revPBE gives BaSrIrO4 in I4mm (+1.5% shear strain between [100] and [001]) a density of states within about 0.2 eV of the Fermi energy of 0.531 states/eV per atom.
GGA-PBE gives Fe2CoNiB4 in Pm, no. 6 (-1% (100) biaxial strain) a density of states within about 0.2 eV of the Fermi energy of 0.439 states/eV per atom, a spin polarization near the Fermi level of -55.32 % and a maximum site-projected spin moment of 0.862 μB.